crystal	space group	case	theory	remark	result
hydroxylated monoclinic ZrO2(001), with 7.5 bridging OH per nm²	-	band of the O-H stretch of weakly hydrogen-bonded OH bonded to two Zr (one mode per cell) at the reacting site after the step O-H* + MoO2Cl2 → O-MoO2Cl* + HCl, 1.1 nm² cell	r²SCAN+rVV10	such values missed their lab check in r2SCAN+rVV10; the product may have lower forms	ω_harm 3709 1/cm; harmonic vibrational frequency upon H-to-D isotopic substitution 2700 1/cm
wurtzite GaN	#186	N-site S, charge +1, C3v symmetry, local vibrational mode: the highest of 2, in a phonon gap	DFT-r2SCAN	its lab check passed, but had no case like this	harmonic vibrational wavenumber 405 1/cm; ω_harm (³²S → ³⁴S at the defect S atom) 396 1/cm
amorphous InGaZnO4 with a surface OH density of 6.9 nm⁻²	-	band of the O-H stretch of hydrogen-bonded OH bonded to Ga and In (the lower in wavenumber of 2 such; one mode per cell) at the reacting site after the step O-H* + WF6 → O-WF5* + HF, 1.2 nm² cell	DFT-PBEsol	such values missed their lab check in r2SCAN+rVV10; one small patch, and a learned potential made the glass; the product may have lower forms	ω_harm 2998 1/cm
o-HfO2	#29	complex of Hf-site Zr and a H interstitial defect, charge +1, C1 symmetry, local vibrational mode: the highest of 3, mainly a stretch of O-H	PBEsol at r²SCAN's lattice	-	harmonic vibrational wavenumber 3353 1/cm
otherwise H-terminated Si(110)	-	band of the Si-H stretch of SiH bonded to three Si (4 modes per cell) beside the reacting site before the step SnCl4(g) → SnCl3* + Cl* (at two bonded surface atoms (bare Si and bare Si)), 1.3 nm² cell	rev-vdW-DF2	-	intensity-weighted mean harmonic frequency 2064 1/cm
α-cristobalite SiO2(101) with 4.9 single silanols per nm²	-	band of the C-H stretch of CH bonded to two C and O (2 modes per cell) at the reacting site after the step O-SiMe3* + [AlMe2(OiPr)]2 → O-Al2Me3(OiPr)2* + SiMe4 (earlier: SiMe3(NMe2) binds at O-H and loses NMe2 as HNMe2), 1.6 nm² cell	r²SCAN+rVV10	such values missed their lab check in r2SCAN+rVV10; the product may have lower forms	intensity-weighted mean harmonic frequency 3015 1/cm; anharmonic vibrational frequency in the Morse approximation 2884 1/cm; harmonic vibrational frequency upon H-to-D isotopic substitution 2220 1/cm
zinc-blende InP	F-43m	Be on In's site next to S on P's site, charge 0, C3v symmetry, local vibrational mode: the 2nd highest of 6	HSE06 at r²SCAN's lattice	may lie within the host's longitudinal optical band	harmonic wavenumber for a supercell of 64 lattice sites with single-k-point sampling 363 1/cm
clean Co(0001) surface	-	band of the symmetric Co-Mo stretch of Mo bonded to three Cl, five Co and O (mixed with the motion of the slab's own bonds; one mode per cell) at the reacting site after the step MoOCl4 → MoOCl3* + Cl*, 0.8 nm² cell	DFT-PBEsol	such values missed their lab check in r2SCAN+rVV10; the product may have lower forms; less sure, as it couples to atoms that were held	ω_harm 343 1/cm
clean Ir(111) surface	-	band of the C-C stretch of CH bonded to two C and Ir (mixed with the skeletal bend at Ir bonded to two C and 9 Ir; the 3rd highest in wavenumber of 3 such; one mode per cell) at the reacting site after the step RuCp2 → Ru(C5H5)* + C5H5*, 1.0 nm² cell	DFT-PBEsol	such values missed their lab check in r2SCAN+rVV10; the product may have lower forms	ω_harm 969 1/cm
AlN(10-10) fully covered with Al–OH and N–H groups (one adsorbate per top-layer Al or N)	-	band of the antisymmetric Al-N stretch of NH bonded to three Al (9 modes per cell), 0.9 nm² cell	rev-vdW-DF2	-	intensity-weighted mean harmonic frequency 642 1/cm
β-phase Si3N4 (0001) surface with areal densities of 6.0 NH2/nm² and 6.0 NH/nm²	-	band of the antisymmetric N-H stretch of weakly hydrogen-bonded NH2 bonded to Si (the higher in wavenumber of 2 such; one mode per cell) at the reacting site after the step N-H* + HfI4 → N-HfI3* + HI, 1.5 nm² cell	rev-vdW-DF2	such values missed their lab check in r2SCAN+rVV10; the product may have lower forms	ω_harm 3511 1/cm
bare Mo(110)	-	band of the Si-C stretch of CH3 bonded to Si (one mode per cell) at the reacting site after the step SiHMe3 → SiMe3* + H*, 1.1 nm² cell	DFT-PBEsol	such values missed their lab check in r2SCAN+rVV10; the product may have lower forms	ω_harm 651 1/cm